Calculated properties

* InAlPBi (space group P3m1): DFT (r2SCAN) volume per atom 28.4 Å³/atom
* monoclinic RuAgCu₂ (space group P2/m): optB86b-vdW volume per atom 13.7 Å³/atom